When interstitial Li in MoO3 in Pna21 is calculated with HSE06, the transition level above valence band (+1/0) is 3.06 eV and the transition level below conduction band (+1/0) is 0.02 eV.
When N at the P position (N_P) in monoclinic SrP2 in P21/c, No. 14 (crystallographic site 4e, x/a = 0.29, y/b = 0.63, z/c = 0.93) is calculated with HSE06, the transition level above valence band (+1/0) is 0.02 eV, the transition level below conduction band (+1/0) is 1.43 eV, the transition level above valence band (0/-2) is 1.43 eV and the transition level below conduction band (0/-2) is 0.02 eV.
When a S-site vacancy (V_S) in wurtzite-stannite Cu2ZnSiS4 (site multiplicity 4, Wyckoff letter b, coordinates 0.24, 0.83, 0.87) is calculated with r2SCAN with HSE06 band edges (remark: further charges may be stable), the transition level above valence band (+2/0) is 0.42 eV, the transition level below conduction band (+2/0) is 2.25 eV, the transition level above valence band (0/-1) is 1.54 eV, the transition level below conduction band (0/-1) is 1.12 eV, the transition level above valence band (-1/-2) is 2.04 eV and the transition level below conduction band (-1/-2) is 0.63 eV.
When F at the Se position (F_Se) in orthorhombic SrAl2Se4 in Cccm, No. 66 (8l site at (0.24, 0.92, 0)) is calculated with HSE06 (remark: further charges may be stable), the transition level above valence band (+1/-1) is 2.69 eV and the transition level below conduction band (+1/-1) is 1.41 eV.
We ran r2SCAN with HSE06 band edges on La at the Sr position (La_Sr) in tetragonal ordered Sr0.5Ca0.5O in I41/amd, No. 141 (remark: further charges may be stable) and found that its transition level above valence band (+1/0) is 5.00 eV and its transition level below conduction band (+1/0) is 0.02 eV.
When Al on the Cu site (Al_Cu) in 2H-CuAlO2 is calculated with HSE06, the transition level above valence band (+2/+1) is 0.93 eV, the transition level below conduction band (+2/+1) is 2.57 eV, the transition level above valence band (+1/0) is 1.70 eV, the transition level below conduction band (+1/0) is 1.79 eV, the transition level above valence band (0/-1) is 3.01 eV and the transition level below conduction band (0/-1) is 0.49 eV.
We ran HSE06 on Se on As's site in AuGeAs in C2 and found that its transition level above valence band (+1/0) is 0.45 eV and its transition level below conduction band (+1/0) is 0.00 eV.
We ran r2SCAN+rVV10 with HSE06 band edges on Mg on the La site (Mg_La) in rhombohedral LaMg3Bi3 in R-3, No. 148 and found that its transition level above valence band (0/-1) is 0.01 eV and its transition level below conduction band (0/-1) is 1.03 eV.
We ran r2SCAN+rVV10 with HSE06 band edges on a S-site vacancy (V_S) in rhombohedral RbYS2 in R-3m, No. 166 (remark: further charges may be stable) and found that its transition level above valence band (+2/+1) is 1.75 eV, its transition level below conduction band (+2/+1) is 1.51 eV, its transition level above valence band (+1/0) is 2.85 eV and its transition level below conduction band (+1/0) is 0.42 eV.
When Mg on Nb's site in MgNb2O6 in Pbcn is calculated with r2SCAN with HSE06 band edges (remark: further charges may be stable), the transition level above valence band (0/-1) is 1.61 eV, the transition level below conduction band (0/-1) is 3.59 eV, the transition level above valence band (-1/-2) is 1.63 eV, the transition level below conduction band (-1/-2) is 3.57 eV, the transition level above valence band (-2/-3) is 2.59 eV and the transition level below conduction band (-2/-3) is 2.61 eV.
We ran HSE06 on S on the Ga site (S_Ga) in chalcopyrite AgGaS2 in I-42d, No. 122 and found that its transition level above valence band (+2/+1) is 0.09 eV, its transition level below conduction band (+2/+1) is 2.18 eV, its transition level above valence band (+1/0) is 0.69 eV, its transition level below conduction band (+1/0) is 1.59 eV, its transition level above valence band (0/-1) is 1.02 eV and its transition level below conduction band (0/-1) is 1.25 eV.
When Se on the Hg site (Se_Hg) in orthorhombic ordered Hg0.25Cd0.75Se in Pmn21, No. 31 is calculated with DD-RSH-CAM, the transition level above valence band (+2/+1) is 0.32 eV, the transition level below conduction band (+2/+1) is 1.25 eV, the transition level above valence band (+1/0) is 0.53 eV and the transition level below conduction band (+1/0) is 1.03 eV.
We ran r2SCAN on Cl at the O position (Cl_O) in monoclinic ZrO2 in P21/c, No. 14 and found that its transition level above valence band (+1/0) is 4.05 eV and its transition level above valence band (0/-1) is 4.22 eV.
We ran HSE06 on the P–P complex (P_Si–P_Si) in beta-Si3N4 in P63/m, No. 176 and found that its transition level above valence band (+2/0) is 2.89 eV, its transition level below conduction band (+2/0) is 2.89 eV, its transition level above valence band (0/-2) is 4.58 eV and its transition level below conduction band (0/-2) is 1.20 eV.
When Zn on Ga's site next to Zn on Ga's site in beta-Ga2O3 in C2/m is calculated with r2SCAN, the transition level above valence band (0/-1) is 0.53 eV and the transition level above valence band (-1/-2) is 1.00 eV.
When a substitutional neodymium impurity at the gold site in gold(III) oxide in Fdd2 is calculated with DD-RSH-CAM (remark: 4f levels left out), the transition level above valence band (+1/0) is 1.27 eV and the transition level below conduction band (+1/0) is 1.82 eV.
When an O-site vacancy (V_O) in triclinic SrZr(PO4)2 in P-1, No. 2 (Wyckoff 2i, at 0.31 0.9 0.58 in direct coordinates) is calculated with DD-RSH-CAM (remark: further charges may be stable), the transition level above valence band (+2/0) is 4.83 eV and the transition level below conduction band (+2/0) is 3.59 eV.
We ran HSE06 on an O-site vacancy (V_O) in orthorhombic SrHfO3 in Pnma, No. 62 (4c position, (x, y, z) = (0.48, 0.25, 0.57)) (remark: further charges may be stable) and found that its transition level above valence band (+2/+1) is 3.58 eV, its transition level below conduction band (+2/+1) is 2.28 eV, its transition level above valence band (+1/0) is 4.43 eV and its transition level below conduction band (+1/0) is 1.43 eV.
We ran PBE0 on the vacancy–H complex (V_Hf–H_i) in ferroelectric orthorhombic HfO2 (remark: v_Hf–H_i(-5) may not be converged) and found that its transition level above valence band (-3/-5) is 5.60 eV.
When a Pb-site vacancy (V_Pb) in orthorhombic Pb5ZrTi4O15 in Cmm2, No. 35 (2a position with (x, y, z) = (0, 0, 0)) is calculated with DD-RSH-CAM, the transition level above valence band (0/-2) is 0.46 eV and the transition level below conduction band (0/-2) is 3.46 eV.
When an O-site vacancy (v_O) in triclinic AlVO4 in P-1, No. 2 (Wyckoff 2i, at 0.16 0.37 0.67 in direct coordinates) is calculated with DD-RSH-CAM (remark: further charges may be stable), the transition level above valence band (+2/+1) is 2.33 eV, the transition level below conduction band (+2/+1) is 4.28 eV, the transition level above valence band (+1/0) is 5.34 eV and the transition level below conduction band (+1/0) is 1.27 eV.
When the H interstitial (H_i) in orthorhombic Zn7P10 in Fdd2, No. 43 is calculated with HSE06, the transition level above valence band (+1/-1) is 1.55 eV and the transition level below conduction band (+1/-1) is 0.57 eV.
We ran HSE06 on B on C's site next to Si on C's site in C in Fd-3m and found that its transition level above valence band (+1/0) is 0.35 eV, its transition level below conduction band (+1/0) is 4.95 eV, its transition level above valence band (0/-1) is 1.50 eV and its transition level below conduction band (0/-1) is 3.80 eV.
When a S-site vacancy (V_S) in triclinic ordered Sb2Se0.75S2.25 in P-1, No. 2 (Wyckoff 2i, at 0.48 0.81 0.21 in direct coordinates) is calculated with HSE06 (remark: further charges may be stable), the transition level above valence band (+2/0) is 1.06 eV and the transition level below conduction band (+2/0) is 0.62 eV.